{"formula": "intermediate in the aqueous cleavage of the Hf-N bond of HfF3-NH2 (a cluster model of the oxidised surface of a nitride of Hf) by HF with H3O⁺", "case": "3 further explicit waters, etchant at 1 mol/L, its parts already together, a path on which the metal first binds the new group; at this point: with the bond whole and a new group other than water on the metal", "xc": "ωB97M-V/SMD//B3LYP-D4", "Hf-N Wiberg bond order (bond to the leaving group)": 0.37, "IAO net charge q(Hf) of the central atom [e]": 1.91, "IAO atomic charge on the departing N atom [e]": -0.81, "Wiberg bond order (WBO) of the new hafnium–oxygen bond": 0.39}
{"formula": "first intermediate in the aqueous cleavage of the Hf-N bond of Hf(NH2)3-NHHf(NH2)3 (a cluster model of a nitrogen-rich nitride of Hf) by F⁻", "case": "3 further explicit waters, etchant at 1 mol/L, a path on which the metal first binds the new group; at this point: with the bond whole and a new group other than water on the metal", "xc": "ωB97M-V/SMD//B3LYP-D4", "Hf-N Wiberg bond order (bond to the leaving group)": 0.46, "IAO net charge q(Hf) of the central atom [e]": 1.53, "IAO atomic charge on the departing N atom [e]": -0.98}